Computed values

Q: What does DFT (PBEsol) give for PdMg<sub>2</sub>(101) (I4/mcm, No. 140) (4.2 Å thick)?
A: The work function is 3.65 eV.

Q: What does DFT (PBEsol) give for Zn<sub>2</sub>MgSrGe<sub>2</sub>(11-20) (P-3m1, No. 164) (6.4 Å thick)?
A: The work function is 4.10 eV.

Q: What does hybrid DFT (HSE06) give for Ga<sub>2</sub>Y<sub>4</sub>O(100) (I4/mmm, No. 139) (11.2 Å thick) (remark: doubtful: this k-mesh is coarse for a metal)?
A: The work function is 3.01 eV.

Q: What does DFT (r2SCAN) give for the (100) surface of TiPd7 (I4/mmm) (7.7 Å film)?
A: The work function is 4.79 eV.

Task: estimate the HISS result for Au<sub>2</sub>Pd<sub>6</sub>Zr(100) (C2/m, No. 12) (4.2 Å thick).
Answer: work function 5.17 eV

Q: What does DFT (r2SCAN) give for GaNb<sub>4</sub>Ge(101) (P4/mcc, No. 124) (8.0 Å thick)?
A: The work function is 3.91 eV.

Q: What does r2SCAN+SOC give for Ru<sub>7</sub>Nb<sub>6</sub>(10-11) (R-3m, No. 166) (8.7 Å thick)?
A: The work function is 4.02 eV.

Task: estimate the DFT (PBEsol) result for SnAg<sub>5</sub>Mg<sub>4</sub>(110) (P4/mmm, No. 123) (4.8 Å thick).
Answer: work function 3.95 eV

Task: estimate the DFT (LDA) result for a (11-20) slab of SnInAu<sub>2</sub> (around 8 Å in thickness, indices relative to the ordered structure's axes, outermost In exchanged for Bi).
Answer: work function 4.34 eV

Task: estimate the DFT (r2SCAN) result for NiAs-type NiS(10-10) (8.8 Å thick).
Answer: work function 5.48 eV

Q: What does r2SCAN+D3(BJ)-ATM give for GaZn<sub>3</sub>Cu(100) (Cmcm, No. 63) (8.6 Å thick)?
A: The work function is 4.62 eV.

Task: estimate the GAM result for Sn<sub>5</sub>In<sub>2</sub>(100) (Immm, No. 71) (6.7 Å thick).
Answer: work function 3.92 eV

Q: What does rev-vdW-DF2 give for the neutral Re<sub>Zr</sub> defect in a sheet of ReZrS<sub>4</sub> (36-atom simulation cell)?
A: The work function is 5.70 eV.

Q: What does DFT (r2SCAN) give for the (010) surface of ZrPtGe (Pnma) (4.0 Å film)?
A: The work function is 4.43 eV.

Task: estimate the TASK result for Al<sub>4</sub>Ba<sub>3</sub>(100) (Immm, No. 71) (11.4 Å thick).
Answer: work function 2.31 eV

Q: What does r2SCAN+SOC give for PtSrBaGe(11-20) (R3m, No. 160) (8.8 Å thick)?
A: The work function is 2.64 eV.

Q: What does DFT (LDA) give for Al<sub>3</sub>AuRu<sub>2</sub>(110) (P4/mmm, No. 123) (8.7 Å thick)?
A: The work function is 5.08 eV.

Q: What does DFT (r2SCAN) give for the (10-10) surface of Y2IrGa3 (P63/mmc) (14.1 Å film)?
A: The work function is 3.10 eV.

Q: What does r2SCAN+SOC give for AuVNb<sub>2</sub>(110) (P4/mmm, No. 123) (4.6 Å thick)?
A: The work function is 4.25 eV.

Task: estimate the hybrid DFT (HSE06) result for IrV<sub>2</sub>C(11-20) (R3m, No. 160) (4.2 Å thick).
Answer: work function 4.21 eV

Q: What does hybrid DFT (HSE06) give for Pd<sub>6</sub>MnMg(100) (I4mm, No. 107) (3.9 Å thick)?
A: The work function is 4.56 eV.

Q: What does optB88-vdW give for SnCuNb(010) (Pnma, No. 62) (5.8 Å thick)?
A: The work function is 4.50 eV.

Q: What does r2SCAN+SOC give for Sc<sub>2</sub>SbTe(110) (P4/mmm, No. 123) (8.7 Å thick)?
A: The work function is 3.47 eV.

Q: What does BEEF-vdW give for CoLaC<sub>2</sub>(010) (Amm2, No. 38) (11.3 Å thick)?
A: The work function is 3.38 eV.